DFT results

1. tetragonal Fr2AgBiBr2Cl4 (I4/mmm): PBE0-1/3 (remark: doubtful: it includes the strain energy of another functional's geometry) mixing enthalpy with respect to Fm-3m Fr2AgBiCl6 and Fm-3m Fr2AgBiBr6 3.935 meV atom⁻¹